First-principles data

Formula & Symmetry & System & Method & Remark & Result & experiment \\
\hline
monoclinic TiGaF5 (titanium gallium fluoride) & C2/c & La substituting for Ti, substitution level 1/4 & r2SCAN & doubtful & calculated maximum gap around the Fermi energy 1.867 eV & - \\
CdTe (cadmium telluride) & - & Nb substituting for Cd, dopant: Nb, 12.5% & LDA & - & calculated maximum gap around the Fermi energy 0.738 eV; calculated E_LUMO − E_HOMO 0.000 eV & undoped CdTe (cubic, F-43m): band gap 1.45 eV \\
hexagonal Gd3FeAlS7 (gadolinium iron aluminum sulfide) & P6_3 & - & HSE06 & doubtful: the run may have ended in a false, metastable or unconverged electronic or spin state & calculated maximum gap around the Fermi energy 2.900 eV; calculated E_LUMO − E_HOMO 2.900 eV & - \\
Bi2S2Se & - & As substituting for Se in a sheet, substitution level 1/7 & HISS & - & calculated maximum gap around the Fermi energy 1.112 eV; calculated E_LUMO − E_HOMO 0.495 eV; total spin magnetic moment of the cell 1 μ_B; largest local spin magnetic moment μ_spin 0.410 μ_B & - \\
Mg2CdZnTe4 & R3m & neutral Te-on-Cd antisite, 32-atom cell & ωB97X & - & calculated maximum gap around the Fermi energy 5.231 eV; calculated E_LUMO − E_HOMO 5.231 eV & - \\
LiNbO3-type ZnGeO3 & R3c & Si substituting for Zn, substitution level 1/8 & HSE06 & - & calculated maximum gap around the Fermi energy 2.105 eV; calculated E_LUMO − E_HOMO 2.105 eV & - \\
KCdSbCl6 & P312 & neutral K interstitial, 27-atom cell & N12-SX & - & calculated maximum gap around the Fermi energy 2.654 eV; calculated E_LUMO − E_HOMO 1.722 eV; total spin magnetic moment of the cell 1 μ_B; largest local spin magnetic moment μ_spin 0.592 μ_B & - \\
rhombohedral CsRb2Au3As2 (cesium rubidium gold arsenide) & R-3m & - & PBEsol & - & calculated maximum gap around the Fermi energy 1.093 eV; calculated E_LUMO − E_HOMO 1.093 eV & - \\